DFT results

Q: What does r2SCAN with half a core hole give for an O atom (of a hydroxyl; neighbours Ga at 2.08 Å (which has 5 O), In at 2.18 Å (5 O), In at 2.38 Å (6 O); H at 0.989 Å; 0.99 Å from the defect) at interstitial H (charge +1; as a hydroxyl; nearest metals Ga at 2.4 Å, Zn at 2.5 Å, In at 2.6 Å, In at 2.8 Å and Zn at 3.4 Å) in amorphous In-Ga-Zn-O (In:Ga:Zn = 1:4:1) (1 eV broadening, energy scale calibrated to ZnO's measured peak) (remark: not checked against measurements; a learned potential made the glass)?
A: The O K-edge XAS cross section at the maximum of the sole peak is 1.39 Mb.

Task: estimate the r2SCAN with half a core hole result for an O atom (neighbours Ga at 1.90 Å (which has 5 O), Ga at 2.00 Å (5 O), In at 2.08 Å (6 O), In at 2.20 Å (6 O)) in In-Ga-O in the amorphous phase (In:Ga at. ratio 1:1) (defect-free, quenched sample 6, 1 eV broadening, energy scale calibrated to ZnO's measured peak) (remark: not checked against measurements; a learned potential made the glass).
Answer: σ_peak (O K-edge absorption, 1st of 2 peaks) 1.46 Mb and O K-edge XAS peak cross-section (peak 2 of 2) 0.83 Mb

Q: What does r2SCAN with a full core hole give for the mean spectrum of 8 random O atoms in amorphous In-Ga-Zn-O (In:Ga:Zn = 3:1:1) (defect-free, quenched sample 5, 1 eV broadening, energy scale calibrated to ZnO's measured peak) (remark: not checked against measurements; a learned potential made the glass)?
A: The σ_peak (O K-edge absorption, 1st of 2 peaks) is 0.96 Mb and the O K-edge XAS peak cross-section (peak 2 of 2) is 0.78 Mb.

Q: What does r2SCAN with a full core hole give for an O atom (of a hydroxyl; neighbours Zn at 1.94 Å (which has 4 O), In at 2.07 Å (6 O); H at 1.001 Å; 1.0 Å from the defect) at interstitial H (charge +1; as a hydroxyl; nearest metals Zn at 2.4 Å, Zn at 2.5 Å, In at 2.6 Å, In at 2.9 Å and Zn at 2.9 Å) in In-Zn-O in the amorphous phase (In:Zn at. ratio 1:3) (1 eV broadening, energy scale calibrated to ZnO's measured peak) (remark: not checked against measurements; a learned potential made the glass; includes a lasting rearrangement of the glass)?
A: The σ_peak (O K-edge absorption, 1st of 2 peaks) is 0.92 Mb and the O K-edge XAS peak cross-section (peak 2 of 2) is 1.23 Mb.

Task: estimate the LAK with a full core hole on r2SCAN geometries result for an O atom (neighbours Zn at 1.97 Å (which has 4 O), Zn at 1.97 Å (4 O), Ga at 2.00 Å (5 O), Zn at 2.08 Å (4 O); 2.56 Å from the defect) at an O vacancy (charge +2; the missing O was bonded to 4 Zn; nearest metals Zn at 1.9 Å, Zn at 2.2 Å, Zn at 2.4 Å, Zn at 2.7 Å and Zn at 2.9 Å) in amorphous In-Ga-Zn-O (In:Ga:Zn = 1:1:2) (1 eV broadening, energy scale calibrated to ZnO's measured peak) (remark: not checked against measurements; a learned potential made the glass).
Answer: O K-edge XAS cross section at the maximum of the sole peak 0.86 Mb

Task: estimate the LAK with a full core hole on r2SCAN geometries result for an O atom (neighbours Ga at 1.89 Å (which has 5 O), Ga at 1.90 Å (4 O), Zn at 1.95 Å (4 O), Zn at 2.32 Å (5 O)) in amorphous In-Ga-Zn-O (In:Ga:Zn = 1:3:2) (defect-free, quenched sample 6, 1 eV broadening, energy scale calibrated to ZnO's measured peak) (remark: not checked against measurements; a learned potential made the glass).
Answer: O K-edge XAS cross section at the maximum of the sole peak 1.18 Mb

Task: estimate the r2SCAN with a full core hole result for an O atom (neighbours Zn at 1.97 Å (which has 4 O), In at 2.20 Å (5 O), In at 2.27 Å (7 O), In at 2.37 Å (6 O); 2.76 Å from the defect) at an O vacancy (charge +2; the missing O was bonded to 3 In; nearest metals In at 2.1 Å, In at 2.6 Å, In at 3.4 Å, In at 3.5 Å and In at 3.5 Å) in In-Zn-O in the amorphous phase (In:Zn at. ratio 2:1) (1 eV broadening, energy scale calibrated to ZnO's measured peak) (remark: not checked against measurements; a learned potential made the glass).
Answer: σ_peak (O K-edge absorption, 1st of 2 peaks) 1.28 Mb and O K-edge XAS peak cross-section (peak 2 of 2) 0.68 Mb

Task: estimate the r2SCAN with half a core hole result for an O atom (neighbours Zn at 1.87 Å (which has 3 O), In at 2.17 Å (6 O), In at 2.20 Å (5 O), In at 2.25 Å (5 O); 2.56 Å from the defect) at an O vacancy (charge +2; the missing O was bonded to 2 In, 1 Ga and 1 Zn; nearest metals In at 2.4 Å, In at 2.5 Å, Zn at 2.6 Å, Ga at 2.8 Å and Zn at 2.9 Å) in amorphous In-Ga-Zn oxide (In:Ga:Zn = 2:1:3) (1 eV broadening, energy scale calibrated to ZnO's measured peak) (remark: not checked against measurements; a learned potential made the glass).
Answer: σ_peak (O K-edge absorption, 1st of 4 peaks) 1.34 Mb, O K-edge XAS peak cross-section (peak 2 of 4) 0.83 Mb, photoabsorption cross-section σ at the 3rd of 4 O K-edge peaks 0.64 Mb and photoabsorption cross-section σ at O K-edge peak 4 of 4 0.54 Mb

Task: estimate the LAK with a full core hole on r2SCAN geometries result for an O atom (neighbours Ga at 1.84 Å (which has 4 O), In at 2.16 Å (4 O), In at 2.19 Å (6 O), In at 2.44 Å (6 O); 2.66 Å from the defect) at an O vacancy (charge +2; the missing O was bonded to 2 In, 1 Ga and 1 Zn; nearest metals Zn at 2.3 Å, Ga at 2.3 Å, In at 2.4 Å, In at 2.4 Å and Zn at 3.7 Å) in amorphous InGaZnO4 generated with a cooling rate of 3 K/ps (1 eV broadening, energy scale calibrated to ZnO's measured peak) (remark: not checked against measurements; a learned potential made the glass).
Answer: σ_peak (O K-edge absorption, 1st of 3 peaks) 1.05 Mb, O K-edge XAS peak cross-section (peak 2 of 3) 0.78 Mb and photoabsorption cross-section σ at the 3rd of 3 O K-edge peaks 0.42 Mb

Q: What does r2SCAN with half a core hole give for an O atom (neighbours Ga at 1.87 Å (which has 4 O), Ga at 1.91 Å (4 O), Ga at 2.01 Å (5 O), Zn at 2.37 Å (4 O); 2.94 Å from the defect) at an O vacancy (charge 0; the missing O was bonded to 1 Ga and 2 Zn; nearest metals Ga at 1.5 Å, Zn at 1.5 Å, Zn at 1.9 Å, Ga at 3.0 Å and Zn at 3.3 Å) in Ga-Zn-O in the amorphous phase (Ga:Zn at. ratio 1:2) (1 eV broadening, energy scale calibrated to ZnO's measured peak) (remark: not checked against measurements; a learned potential made the glass)?
A: The σ_peak (O K-edge absorption, 1st of 3 peaks) is 1.39 Mb, the O K-edge XAS peak cross-section (peak 2 of 3) is 1.09 Mb and the photoabsorption cross-section σ at the 3rd of 3 O K-edge peaks is 0.68 Mb.

Q: What does LAK with a full core hole on r2SCAN geometries give for an O atom (of a hydroxyl; neighbours In at 2.18 Å (which has 6 O), In at 2.35 Å (6 O), In at 2.36 Å (6 O); H at 0.974 Å; 0.97 Å from the defect) at interstitial H (charge +1; as a hydroxyl; nearest metals In at 2.7 Å, In at 2.8 Å, In at 2.9 Å, In at 2.9 Å and In at 3.0 Å) in amorphous In-Ga-Zn-O (In:Ga:Zn = 2:3:1) (1 eV broadening, energy scale calibrated to ZnO's measured peak) (remark: not checked against measurements; a learned potential made the glass)?
A: The σ_peak (O K-edge absorption, 1st of 4 peaks) is 1.33 Mb, the O K-edge XAS peak cross-section (peak 2 of 4) is 0.98 Mb, the photoabsorption cross-section σ at the 3rd of 4 O K-edge peaks is 0.45 Mb and the photoabsorption cross-section σ at O K-edge peak 4 of 4 is 0.44 Mb.

Q: What does LAK with a full core hole on r2SCAN geometries give for an O atom (of a hydroxyl; neighbours In at 2.16 Å (which has 5 O), In at 2.36 Å (7 O), In at 2.47 Å (6 O); H at 0.979 Å; 0.98 Å from the defect) at interstitial H (charge +1; as a hydroxyl; nearest metals In at 2.7 Å, In at 2.7 Å, In at 2.8 Å, In at 2.9 Å and In at 3.0 Å) in In-Ga-O in the amorphous phase (In:Ga at. ratio 3:1) (1 eV broadening, energy scale calibrated to ZnO's measured peak) (remark: not checked against measurements; a learned potential made the glass; includes a lasting rearrangement of the glass)?
A: The σ_peak (O K-edge absorption, 1st of 3 peaks) is 1.07 Mb, the O K-edge XAS peak cross-section (peak 2 of 3) is 1.37 Mb and the photoabsorption cross-section σ at the 3rd of 3 O K-edge peaks is 0.38 Mb.